| formula | space group | theory | result |
|---|---|---|---|
| HfN₄Ta₂ | Cmcm, orthorhombic | r2SCAN | ε2 at 0.5 eV excluding the intraband (Drude) term 27; ε2 at 0.75 eV excluding the intraband (Drude) term 15; ε2 at 1 eV excluding the intraband (Drude) term 13; ε2 at 1.25 eV excluding the intraband (Drude) term 14; ε2 at 1.5 eV excluding the intraband (Drude) term 14; ε2 at 2 eV excluding the intraband (Drude) term 7.1 |
| Nb6GeSb | Pm-3 | r2SCAN | ε2 at 3 eV excluding the intraband (Drude) term 21; ε2 at 5 eV excluding the intraband (Drude) term 9.6 |
| Cs₄F₁₂KMg₃ | Im-3m, cubic | r2SCAN | ε2 at 0.5 eV excluding the intraband (Drude) term 1.5; ε2 at 0.75 eV excluding the intraband (Drude) term 0.55; ε2 at 1 eV excluding the intraband (Drude) term 0.33; ε2 at 1.25 eV excluding the intraband (Drude) term 0.25; ε2 at 1.5 eV excluding the intraband (Drude) term 0.14; ε2 at 2 eV excluding the intraband (Drude) term 0.02 |
| NiPtY₂ | P2₁/m, monoclinic | r2SCAN | ε2 at 3 eV excluding the intraband (Drude) term 12; ε2 at 5 eV excluding the intraband (Drude) term 6.7 |
| MnAu3 | I4/mmm | r2SCAN | ε2 at 3 eV excluding the intraband (Drude) term 11; ε2 at 5 eV excluding the intraband (Drude) term 6.2 |
| AlHf₃Ir₂NiZn₂ | Amm2, orthorhombic | r2SCAN | ε2 at 0.5 eV excluding the intraband (Drude) term 103; ε2 at 0.75 eV excluding the intraband (Drude) term 63; ε2 at 1 eV excluding the intraband (Drude) term 30; ε2 at 1.25 eV excluding the intraband (Drude) term 20; ε2 at 1.5 eV excluding the intraband (Drude) term 23; ε2 at 2 eV excluding the intraband (Drude) term 18 |
| Mg₄PtRhSi₂ | P-6m2, hexagonal | r2SCAN | ε2 at 3 eV excluding the intraband (Drude) term 11; ε2 at 5 eV excluding the intraband (Drude) term 7.8 |
| antiperovskite InNNi₃ | - | r2SCAN | ε2 at 3 eV excluding the intraband (Drude) term 12; ε2 at 5 eV excluding the intraband (Drude) term 8.5 |